{"formula": "PdSn4", "case": "(110) film, about 8 Å thick", "xc": "BLYP", "calculated band gap [eV]": 0.00}
{"formula": "monoclinic cobalt monogermanide (1 0 0)", "case": "5.8 Å thin film", "xc": "GGA-PBE", "surface energy [J/m2]": 1.68}